DFT results

Compound  Symmetry  Case  measured  Functional  Remark  Calculated energy band gap [eV]
ReAlPb  P4/nmm  -  -  WC  -  0.00
NbPt  P2/m  lattice fixed to that of NbCu  unstrained NbPt (phase not stated): band gap = 0 eV (a metal, no gap)  hybrid DFT (HSE06)  -  0.00
Pd4CuAuSn4  C2/m  -  -  hybrid DFT (HSE06)  -  0.00
dinickel boride  I4/mcm  +1% equibiaxial strain in (001)  unstrained Ni2B (I4/mcm): band gap = 0 eV (metallic, no gap)  rev-vdW-DF2  -  0.00
TaPd2Al  P4/mmm  +2% equibiaxial strain in (001)  -  MS2  -  0.00
Pd  Fm-3m  -1.6% uniaxial strain along [111]  unstrained Pd (Fm-3m): band gap = 0 eV (a metal, no gap)  hybrid DFT (HSE06)  -  0.00
Mg2CdZnSe4  Cm  -  -  DD-r2SCANH  -  3.24
PtSeSO8  Cm  -  -  DD-r2SCANH  -  5.20
Ta2V2WCr  P4mm  -  -  HSE12  -  0.00
Hf2ZnGa  P4/mmm  -  -  hybrid DFT (HSE06)  -  0.00
MgHg5S2Te4  P3m1  -  -  r2SCANh  doubtful: the k-mesh, or the interpolation on it, may be too coarse  0.22
Ti2Ir2RhPt3  Fmmm  -  -  BLYP  -  0.00